Computed values

TaSiAs in P4/nmm / DFT-PBE / lattice constant a 3.513 Å / lattice constant c 7.928 Å / density 9.636 g/cm³ / mean distance to the nearest neighbour 2.620 Å; vs observed: a = 3.499, c = 7.857 Å (tetragonal)